| compound | symmetry | case | lab value | functional | remark | ionization potential [eV] |
|---|---|---|---|---|---|---|
| 51R-SiC | R3m | (01-12) slab, terminated by C (out of Si$_{3}$C$_{3}$) over SiC (out of Si$_{5}$C$_{5}$), Si$_{2}$C$_{2}$ (out of Si$_{3}$C$_{3}$), half a plane of Si$_{2}$C$_{2}$ and Si$_{2}$C$_{2}$, from the bulk band edges | SiC (phase not stated): ionisation energy 6.5 eV (approximate value) | r2SCAN | - | 5.99 |
| B2 Mg1 O6 Sr2 | C2/m | (20-1) slab, terminated by BO over Sr, from the bulk band edges | - | HSE06 | - | 6.83 |
| Ga-1212 (Sr₂PrCu₂GaO₇) | - | (310) slab, outermost layer Cu, subsurface Sr, from the bulk band edges | - | r2SCAN | 4f levels left out | 4.05 |
| Al1 N2 Sc1 | Pmc2$_{1}$ | (100) slab, terminated by AlN over ScN, from the bulk band edges | - | r2SCAN | - | 6.19 |
| Ge2 Hf1 O6 | C2/c | (110) slab, terminated by GeO$_{2}$ over O, from the bulk band edges | - | HSE06 | - | 9.15 |
| O12 Sr4 Ti3 Zr1 | P4/mmm | (100) slab, terminated by ZrTi$_{3}$O$_{8}$ over Sr$_{4}$O$_{4}$, from the bulk band edges | - | r2SCAN | - | 6.47 |
| half-Heusler TiIrSb | - | (100) slab, terminated by Ir over TiSb, from the bulk band edges | - | r2SCAN | - | 4.88 |
| Br7 P1 | Pnma | (110) slab, terminated by Br over half a plane of Br, Br, P, half a plane of Br, 2 Br and Br, from the bulk band edges | - | r²SCAN+rVV10 | - | 6.34 |
| F6 Sn1 Zn1 | R-3 | (10-14) slab, terminated by half a plane of F over half a plane of F and ZnSnF$_{2}$, from the bulk band edges | - | HSE06 | - | 12.05 |
| Ba1 F1 Sb1 Se2 | P-1 | (001) slab, terminated by Se over Sb$_{2}$Se, from the bulk band edges | - | HSE06 | - | 5.98 |
| BaAuScTe3 | P21/m | (001) surface, ending in Te over Te and Sc, from the bulk band edges | - | r²SCAN+rVV10 | - | 4.78 |
| Zn3BeO4 | Pmn21 | (010) surface, ending in Zn2O2 over BeO, from the bulk band edges | - | r2SCAN | - | 6.27 |
| IrF3 | R-3c | (10-11) surface, ending in half a plane of Ir over F, from the bulk band edges | - | r2SCAN | - | 7.22 |
| PtP2O7 | P21/c | (001) surface, ending in half a plane of O over O, P, PO2, half a plane of O and O, from the bulk band edges | - | r2SCAN | - | 9.96 |
| K$_{4}$Mo$_{2}$O$_{6}$S$_{2}$·3H$_{2}$O | C2/c | (110) slab, terminated by H over O, from the bulk band edges | - | HSE06 | - | 6.55 |
| tetragonal Ru$_{2}$Ge$_{3}$ | - | (102) slab, terminated by Ge over Ge and Ge, from the bulk band edges | - | r2SCAN | - | 4.42 |
| In2 Mg1 N2 | R-3m | (10-11) slab, terminated by In over N, from the bulk band edges | - | r2SCAN | - | 4.44 |
| tetragonal As$_{2}$O$_{5}$ | - | (100) slab, terminated by 2 O over As, from the bulk band edges | - | HSE06 | - | 10.79 |
| thortveitite-type Mg$_{2}$As$_{2}$O$_{7}$ | - | (111) slab, terminated by O over O and Mg, from the bulk band edges | - | HSE06 | - | 8.67 |
| MgHg2Cd2Te5 | I-4m2 | (1110) surface, ending in MgHg2Cd2Te5 over MgHg2Cd2Te5, from the bulk band edges | - | r²SCAN+rVV10 | - | 5.34 |
| Mo1 O7 Se1 Zn2 | P2$_{1}$ | (101) slab, terminated by O over O, Se (out of MoOSe), MoO (out of MoOSe), 2 O, ZnO$_{2}$ and Zn, from the bulk band edges | - | r2SCAN | - | 8.62 |
| Ca1 Co1 F7 Sr1 | Pnma | (100) slab, terminated by F over CaF$_{4}$, from the bulk band edges | - | r²SCAN+U | - | 8.41 |
| ScAl3N4 | Cm | (11-1) surface, ending in Al2N2 over ScAlN2, from the bulk band edges | - | HSE06 | - | 7.05 |
| Ba2 Ga1 Li1 S4 | P2$_{1}$/m | (10-1) slab, terminated by Li over Ba, from the bulk band edges | - | HSE06 | - | 4.61 |